According to r2SCAN+D3(BJ), monoclinic HfTiSe₄ [#10] (at 2 GPa) has a density of states within about 0.2 eV of the Fermi energy of 0.128 states/eV per atom. According to PBEsol, tetragonal SrAgPtSi₂ [#119] has a bulk resistivity at room temperature of 21.6 μΩ·cm. According to PBEsol, tetragonal Mo₆IrPt [#123] has a bulk resistivity at room temperature of 17.6 μΩ·cm. According to HSE06, trigonal Na₂YScS₄ [#164] has a calculated energy gap of 2.93 eV. At the r2SCAN+rVV10 level, massicot (PbO) (+0.5% equibiaxial strain in (100)) shows a wavenumber of the lowest-lying optical phonon at the Brillouin zone centre (negative if imaginary) of 52.54 1/cm. According to HSE06, CuBC4N4 [P-43m] has a calculated lowest direct bandgap of 4.951 eV. At the r2SCAN level, cubic MoMn₂Al [#225] (-4.5% biaxial strain in (001), no Poisson relaxation) (remark: doubtful) shows a wavenumber of the lowest-lying optical phonon at the Brillouin zone centre (negative if imaginary) of 190.4 1/cm. At the r2SCAN+D3(BJ) level, tetragonal Ta₂Se [#129] (-2.4% [110] uniaxial strain, lateral dimensions fixed) shows a density of states within about 0.2 eV of the Fermi energy of 0.599 states/eV per atom, a total energy per atom referenced to zero strain of 10.73 meV atom⁻¹ and a uniaxial tensile stress (negative in compression) of -7.749 GPa.